Calculated properties

Formula; Symmetry; Case; Theory; Result
CuAu-ordered Al0.5In0.5As; P-4m2, No. 115; +0.8% uniaxial strain parallel to [110]; hybrid DFT (HSE06); computed minimum direct band gap 1.363 eV
WMoO6; P21; -; PET-OMat-S (machine-learned potential); lowest zone-center optical phonon frequency (negative if imaginary) 58.35 cm^-1